compound & theory & remark & result \\
\hline
isolated Cr atom on 2×1-reconstructed Si(100) with each dimer atom capped by one Cl & r²SCAN+rVV10 & this method missed its lab check on barriers; the adatom is metastable, as it's lower once it enters or rearranges the surface; may depend on the cell and k-mesh & ΔE$_{hop}$, easy direction 0.190 eV \\
Ir adatom on Ag(100) & r²SCAN+rVV10 & this method missed its lab check on barriers; functionals disagree on its spin & ΔE$_{hop}$, easy direction 1.077 eV; energy barrier for the exchange mechanism with a surface atom 0.388 eV \\
lone W adatom on bare wurtzite ZnO(10$\bar{1}$0) & rev-vdW-DF2 & the same calculation in r2SCAN+rVV10 missed its lab check on barriers; a lower site may have been missed; the adatom is metastable, as it's lower once it enters or rearranges the surface; it may sink or react before it hops; assumes that the spin changes freely along the path & ΔE$_{hop}$, easy direction 0.713 eV; E$_{d}$ (hopping, second easiest direction) 2.863 eV \\
Ge adatom on Zr(0001) & RPBE & the same calculation in r2SCAN+rVV10 missed its lab check on barriers; the program warned about an electronic state; the slab's magnetism may be an artefact & ΔE$_{hop}$, easy direction 0.098 eV \\
a single Ge adatom on Pd(100) & RPBE & the same calculation in r2SCAN+rVV10 missed its lab check on barriers; the program warned about an electronic state; the slab's magnetism may be an artefact & ΔE$_{hop}$, easy direction 1.070 eV; energy barrier for the exchange mechanism with a surface atom 0.570 eV \\
W/Re(2 ML)/Ru(0001) (single adatom, pseudomorphic film) & GGA-PBEsol & not checked against measurements; the added element's arrangement is assumed & ΔE$_{hop}$, easy direction 0.424 eV \\
Fe adatom on Ir(111) & GGA-PBEsol & the same calculation in r2SCAN+rVV10 missed its lab check on barriers & ΔE$_{hop}$, easy direction 0.279 eV \\
single Co adatom on C-covered Pt(111) (θ_C = 0.25 ML) & RPBE & not checked against measurements; the added element's arrangement is assumed & ΔE$_{hop}$, easy direction 0.646 eV \\
lone Al adatom on 3% biaxially compressed Rh(111) & GGA-PBEsol & not checked against measurements & ΔE$_{hop}$, easy direction 0.157 eV \\
single S atom adsorbed on clean RuAl(110) & rev-vdW-DF2 & the same calculation in r2SCAN+rVV10 missed its lab check on barriers & ΔE$_{hop}$, easy direction 0.703 eV \\
a single W adatom on Mo(110) with Ti in a quarter of its top layer & r²SCAN+rVV10 & not checked against measurements; the added element's arrangement is assumed & ΔE$_{hop}$, easy direction 1.349 eV \\
S adatom on Re(0001) & RPBE & the same calculation in r2SCAN+rVV10 missed its lab check on barriers & ΔE$_{hop}$, easy direction 0.487 eV \\
single Y adatom on monolayer WS$_{2}$ & r²SCAN+rVV10 & this method missed its lab check on barriers & ΔE$_{hop}$, easy direction 0.518 eV \\
a single Ag adatom on Ni(100) & r²SCAN+rVV10 & this method missed its lab check on barriers & ΔE$_{hop}$, easy direction 0.413 eV \\
Si adatom on Nb(110) & RPBE & the same calculation in r2SCAN+rVV10 missed its lab check on barriers & ΔE$_{hop}$, easy direction 0.500 eV \\
one iron atom adsorbed on a 1T-phase SnS$_{2}$ monolayer & HSE06//r²SCAN+rVV10 & the same calculation in r2SCAN+rVV10 missed its lab check on barriers; the program warned about an electronic state; may depend on the cell and k-mesh; assumes that the spin changes freely along the path & ΔE$_{hop}$, easy direction 0.471 eV \\
a single Al adatom on Au(111) under 3% of biaxial tension & r²SCAN+rVV10 & not checked against measurements; the adatom is metastable, as it's lower once it enters or rearranges the surface & ΔE$_{hop}$, easy direction 0.139 eV; energy barrier for the exchange mechanism with a surface atom 0.077 eV \\
a single In adatom on Cu(110) & RPBE & the same calculation in r2SCAN+rVV10 missed its lab check on barriers & ΔE$_{hop}$, easy direction 0.157 eV; E$_{d}$ (hopping, second easiest direction) 0.506 eV; energy barrier for the exchange mechanism with a surface atom 0.273 eV \\
single Ta_ad on clean NiSi(010) (standard Pnma setting, b shorter than a and c) & RPBE & the same calculation in r2SCAN+rVV10 missed its lab check on barriers; a lower route may have been missed; the adatom is metastable, as it's lower once it enters or rearranges the surface; it may sink or react before it hops; probably depends on the cell's size; the thin slab distorts; the surface is metastable, as it has a lower form & ΔE$_{hop}$, easy direction 1.445 eV \\
isolated Ga atom adsorbed on a bare, distorted cubic TaN(100) slab & RPBE & the same calculation in r2SCAN+rVV10 missed its lab check on barriers; a soft, vacancy-free slab, unlike the real crystal & ΔE$_{hop}$, easy direction 0.346 eV; E$_{d}$ (hopping, second easiest direction) 0.415 eV \\
lone gold adatom on the bare ($\bar{1}$11) facet of monoclinic-phase ZrO$_{2}$ & HSE06//r²SCAN+rVV10 & the same calculation in r2SCAN+rVV10 missed its lab check on barriers & ΔE$_{hop}$, easy direction 0.265 eV; E$_{d}$ (hopping, second easiest direction) 0.323 eV \\
Sb adatom on Ti(0001) & RPBE & the same calculation in r2SCAN+rVV10 missed its lab check on barriers & ΔE$_{hop}$, easy direction 0.044 eV \\
single Bi atom adsorbed on clean ZrN(100) & rev-vdW-DF2 & the same calculation in r2SCAN+rVV10 missed its lab check on barriers; the program warned about an electronic state & ΔE$_{hop}$, easy direction 0.809 eV \\
single Au atom adsorbed on the W(110) surface at a biaxial tensile strain of 3% & GGA-PBEsol & not checked against measurements & ΔE$_{hop}$, easy direction 0.270 eV \\